Calculated properties

Task: estimate the hybrid DFT (HSE06) result for N substituting for O near the a-HfO$_2$/a-In$_3$GaZn$_2$O$_8$ interface (2.6 Å into the amorphous In3GaZn2O8 from interface 1, at a site bonded to 3 In + 1 Zn) (remark: one site in one model; the glass itself may hold the carrier; includes a wider rearrangement of the stack; not converged with the cell's size; its depth differs with its charge; this method missed its lab check; includes rebonding).
Answer: mass-weighted displacement ΔQ between the charge states (+4/-1) 29.7 amu^½ Å

Q: What does r2SCAN on HSE06 geometries give for C on N's site next to O on N's site in wurtzite AlN (P63mc) (charge -1, spin 1/2, about Cs symmetry, nucleus: O with 4 Al at 1.84 to 2.03 Å, part of the defect, 2.02 Å from the atom with the most spin) (remark: this charge is never the stable one; in a test radical the isotropic part was over 25% off the all-electron value)?
A: The isotropic ¹⁷O hyperfine coupling a is -214 MHz and the axial ¹⁷O hyperfine coupling b (A∥ = a + 2b) is -10.1 MHz.

Task: estimate the harmonic transition-state theory on optB88-vdW//rev-vdW-DF2 result for the surface reaction TiCl$_4$(ad) → TiCl$_3$(ad) + Cl(ad) on the Si termination of C54-TiSi$_2$(111) in the presence of 17.6 preadsorbed H atoms per nm² (1.36 nm² cell) (remark: the same calculation in rev-vdW-DF2 missed its lab check on clean surfaces' barriers; the surface itself rearranges; the layer has a lower arrangement that the search missed; the barrier may be too high, as the path starts above the reactants' lowest state; the search may have missed a lower arrangement of the layer; may include a further rebuilding of the surface; may be too fast, as any rise to the separated fragments isn't counted).
Answer: log10 of the forward rate constant in s⁻¹ (200 °C) 3.7, log10 of the forward rate constant in s⁻¹ (300 °C) 5.2 and log10 of the forward rate constant in s⁻¹ (400 °C) 6.3

Task: estimate the ωB97X-D3(BJ) result for the oxidative addition Mo(C$_6$H$_6$)(CO)$_2$(g) + CH$_4$(g) → MoH(C$_6$H$_6$)(CH$_3$)(CO)$_2$(g).
Answer: activation entropy at 298 K and 1 bar (from separated reactants, singlet path) -133.7 J/(mol K) and zero-point contribution to the activation enthalpy (from separated reactants, singlet path) -3.9 kJ/mol

Task: estimate the r2SCAN+rVV10 result for F on As's site in free-standing monolayer arsenene (buckled honeycomb) (remark: depends on the cell's size; the same atoms are lower as another defect; not checked against measurements).
Answer: formation energy when neutral (from F2 gas and solid As) -1.22 eV and formation energy when neutral (with As from the monolayer itself and the rest from the elements) -1.13 eV

Task: estimate the hybrid DFT (HSE06) result for F interstitial near the amorphous HfO$_2$/amorphous InGaZn$_4$O$_7$ interface (0.4 Å into the amorphous InGaZn4O7 from interface 2, bonded to 2 Hf at charge +1, bonded to 1 Hf at charge -1) (remark: one site in one model; a metastable level; the glass itself may hold the carrier; includes a wider rearrangement of the stack; the defect moves or rebonds away from this site; not converged with the cell's size; its depth differs with its charge; this method missed its lab check).
Answer: transition level above valence band of amorphous InGaZn4O7 (0/-1) 0.91 eV, transition level below conduction band of amorphous InGaZn4O7 (0/-1) 1.57 eV, transition level above valence band of amorphous HfO2 (0/-1) 0.93 eV and transition level below conduction band of amorphous HfO2 (0/-1) 4.63 eV

Q: What does RPBE//rev-vdW-DF2 give for WO$_2$Cl$_2$(ads) → WOCl$_2$(ads) + O(ads) on tetragonal WSi$_2$(112) (Si termination, Si precoverage 14.5 nm⁻²) (1.24 nm² cell) (remark: the surface itself rearranges; the saddle has no imaginary mode on a rigid slab; the search may have missed a lower arrangement of the layer; the saddle is mainly another motion than the bond's breaking)?
A: The activation barrier from the adsorbed reactant is 0.98 eV.

Task: estimate the rev-vdW-DF2 result for HCOOH(ads) → COOH(ads) + H(ads) on MeCp-covered Ir(111) (1.9 MeCp/nm²) (1.61 nm² cell) (remark: not checked against measurements).
Answer: reaction energy (each species adsorbed separately) -0.81 eV

Q: What does transition-state theory with Eckart tunneling on r2SCAN-D4//ωB97X-D3(BJ) give for the gas-phase ligand exchange Al(CH3CH(CH3)O)(CH3)2 + SiCl(CH3)3 → Al(CH3)2Cl + Si(CH3)3(OCH(CH3)2) (remark: not checked against measurements; overstated, as the saddle lies below the reactants)?
A: The log10 of the rate constant in cm³ molecule⁻¹ s⁻¹ (100 °C, high-pressure limit) is -16.0, the log10 of the rate constant in cm³ molecule⁻¹ s⁻¹ (200 °C, high-pressure limit) is -16.2, the log10 of the rate constant in cm³ molecule⁻¹ s⁻¹ (300 °C, high-pressure limit) is -16.2 and the log10 of the rate constant in cm³ molecule⁻¹ s⁻¹ (400 °C, high-pressure limit) is -16.3.

Task: estimate the PBEsol on HSE06 geometries result for a chromium dopant on a titanium site in rutile titanium(IV) oxide (P4$_2$/mnm) (charge +1, spin 1/2, about C1 symmetry, nucleus: Ti with 6 O at 1.92 to 2.00 Å, 2.96 Å from the atom with the most spin) (remark: not checked against measurements).
Answer: quadrupole coupling eQVzz/h of ⁴⁷Ti -20.8 MHz

Task: estimate the DFT (r2SCAN) result for an O atom (bonded to 1 Ga and 2 Zn at 1.82 to 1.97 Å) in Ga-Zn-O in the amorphous phase (Ga:Zn at. ratio 1:5) (defect-free, quenched sample 7) (remark: such values missed their lab check; a learned potential made the glass).
Answer: quadrupole coupling C_Q of ¹⁷O 3.82 MHz and field-gradient asymmetry η 0.48

Q: What does HSE06 on r2SCAN geometries give for AlSb (F-43m) at a substitutional Si doping level of 5.4×10²⁰ cm⁻³ (Sb-site dopant fraction x = 3.12%) (periodic array of neutral dopants, at the undoped r2SCAN+rVV10 lattice, no spin-orbit coupling) (remark: not checked against measurements)?
A: The Fermi level below the valence band edge is 0.177 eV and the Fermi level below the conduction band edge is 1.872 eV.

Task: estimate the transition-state theory with Eckart tunneling on PW6B95-D3(BJ)//ωB97X-D3(BJ) result for the gas-phase abstraction Ru(EtCp)2 + F → Ru(cyclo[C(CHCH3)CHCHCHCH])(EtCp) + HF (remark: not checked against measurements; in ωB97M-V at 300 °C it's limited by collisions, so only an upper bound; overstated, as the saddle lies below the reactants; another path may be far faster).
Answer: log10 of the rate constant in cm³ molecule⁻¹ s⁻¹ (100 °C, high-pressure limit) -9.3, log10 of the rate constant in cm³ molecule⁻¹ s⁻¹ (200 °C, high-pressure limit) -9.2, log10 of the rate constant in cm³ molecule⁻¹ s⁻¹ (300 °C, high-pressure limit) -9.2 and log10 of the rate constant in cm³ molecule⁻¹ s⁻¹ (400 °C, high-pressure limit) -9.2

Q: What does DFT (r2SCAN) give for TiAl (P4/mmm) (L10 structure, under a constant hydrostatic tension of 2 GPa, in tension along [001], other stresses relaxed, stress and strain counted from the hydrostatic state) (remark: past the first instability in r2SCAN)?
A: The distance between the Ti-Al neighbours that the load stretches most (at 20% tensile strain) is 3.110 Å, the distance between the Ti-Al neighbours that the load stretches most (at 22.5% tensile strain) is 3.148 Å, the distance between the Ti-Al neighbours that the load stretches most (at 25% tensile strain) is 3.187 Å, the distance between the Ti-Al neighbours that the load stretches most (at 27.5% tensile strain) is 3.226 Å, the distance between the Ti-Al neighbours that the load stretches most (at 30% tensile strain) is 3.266 Å and the distance between the Ti-Al neighbours that the load stretches most (at 32.5% tensile strain) is 3.306 Å.

Q: What does ωB97M-V//ωB97X-D3(BJ) give for the gas-phase dissociation Fe(dmbd)(CO)3⁺ → Fe(CO)3⁺ + dmbd (dmbd: 2,3-dimethylbutadiene) (remark: not checked against measurements; far from the other functionals; the double hybrid and the other functionals disagree)?
A: The dissociation energy at 0 K is 1.99 eV.

Q: What does ωB97M-V//ωB97X-D3(BJ) give for the product complex of the gas-phase abstraction WF6 + GeH3 → WF5 + GeH3F (doublet) (remark: not checked against measurements; strong spin-orbit coupling is left out)?
A: The enthalpy at 298 K relative to the separated reactants is -129.8 kJ/mol.